Calculated properties

MS2 gives tetragonal LuAg2 (No. 139) a mean density of states in a window of roughly ±0.2 eV centred on E_F of 0.341 states/eV per atom and a ⟨v_F⟩ of 6.691 10⁵ m/s.

GGA-PBEsol predicts that orthorhombic RuRh (No. 51) has a mean density of states in a window of roughly ±0.2 eV centred on E_F of 1.102 states/eV per atom, a ⟨v_F⟩ of 4.137 10⁵ m/s, a Drude plasma energy ħω_p averaged over directions of 7.462 eV and a directionally averaged resistivity–mean free path product of 4.861 10⁻¹⁶ Ω m².

GGA-PBEsol gives hexagonal YCdGa (No. 186) (at 4 GPa) a mean density of states in a window of roughly ±0.2 eV centred on E_F of 0.172 states/eV per atom.

DFT-LDA gives orthorhombic Ca2ZnNi2 (No. 71) a mean density of states in a window of roughly ±0.2 eV centred on E_F of 0.513 states/eV per atom.